2H-MoTe2 (space group P63/mmc), -1% biaxial strain in the (0001) plane
functional: BEEF-vdW
energy difference ΔE with respect to the unstrained lattice: 2.433 meV atom⁻¹
avg. in-plane stress (+ = tension): -1.393 GPa

InGaSb2 (space group P-4m2), +1.8% shear strain between [110] and [001]
functional: r²SCAN
energy difference ΔE with respect to the unstrained lattice: 1.061 meV atom⁻¹
shear stress: 0.595 GPa

potassium aurate (space group No. 63), +1.5% biaxial strain in the (001) plane, other dimensions held
functional: optPBE-vdW
energy difference ΔE with respect to the unstrained lattice: 1.456 meV atom⁻¹
avg. in-plane stress (+ = tension): 1.031 GPa

CdSTe2Zn2 (space group No. 119), -1.5% uniaxial strain along [001]
functional: r²SCAN
energy difference ΔE with respect to the unstrained lattice: 0.719 meV atom⁻¹
longitudinal stress in uniaxial tension (+) or compression (−): -0.552 GPa